{"formula": "rhombohedral Nb₃N₂", "sg": "R-3c", "case": "temperature: 300, mass of: N, mass: 56.0", "xc": "Boltzmann equation in r2SCAN+rVV10, with N's mass set to 56", "mean phonon Γ/ω at 300 K (r2SCAN BTE, atomic mass of one species altered) [%]": 0.23, "off-diagonal share of the phonon thermal conductivity at 300 K from r2SCAN Boltzmann transport with one atomic species assigned a different mass [%]": 0.59, "relative weight of four-phonon processes in the scattering of heat-conducting phonons at 300 K after changing the mass of one atomic species (r2SCAN Boltzmann transport) [%]": 3.9, "phonon MFP at 50% κ_L accumulation at 300 K from the r2SCAN BTE with the atomic mass of one element modified [nm]": 62.8}
{"formula": "NiGeTeO6", "sg": "P42nm", "case": "gap: HSE06, wavelength: 413, thickness: 200", "xc": "an independent-particle absorption spectrum (r2SCAN+U, shifted to HSE06's gap)", "computed blueshift of the optical absorption onset from the electronic band gap [eV]": 0.77, "optical constant n at 413 nm": 2.16, "birefringence at 413 nm": 0.059}